Computed values

alpha-MoO₃ (Pnma) was studied in HSE06 (remark: it relaxed far from the starting structure; the highest of several in any direction), where its LO(Γ) frequency equals 1103 cm⁻¹.
tetragonal AgGaS₂ was studied in PBE (remark: the highest of several in any direction), where its LO(Γ) frequency equals 365 cm⁻¹.
orthorhombic YFeO₃ (Pnma) was studied in HSE06 (remark: the highest of several in any direction), where its LO(Γ) frequency equals 668 cm⁻¹.
Ca₁₂Al₁₄O₃₃ (I4̄) was studied in r²SCAN+D4 (remark: the highest of several in any direction), where its LO(Γ) frequency equals 941 cm⁻¹.
Na₂Ti₃O₇ (P2₁/m) was studied in HSE06 (remark: the highest of several in any direction), where its LO(Γ) frequency equals 979 cm⁻¹.
Within r²SCAN+D4, scheelite LiYF₄ (remark: the highest of several in any direction) is found to have a LO(Γ) frequency of 592 cm⁻¹.
sellaite (MgF₂) was studied in r²SCANh (remark: the highest of several in any direction), where its LO(Γ) frequency equals 630 cm⁻¹.
Ba3V2O8 (R-3m) was studied in revPBE (remark: the highest of several in any direction), where its LO(Γ) frequency equals 891 cm⁻¹.
BaMnO₃ (P6₃mc) was studied in PBE (remark: the highest of several in any direction), where its LO(Γ) frequency equals 653 cm⁻¹.
chalcopyrite ZnSnP₂ was studied in HSEsol (remark: the highest of several in any direction), where its LO(Γ) frequency equals 374 cm⁻¹.
Within r²SCAN0, TbPO4 (I41/amd) (remark: the highest of several in any direction) is found to have a LO(Γ) frequency of 1227 cm⁻¹.
B1 NbC was studied in vdW-DF3-opt2 (remark: the same as its TO mode, since it is a metal in this method), where its LO(Γ) frequency equals 532 cm⁻¹.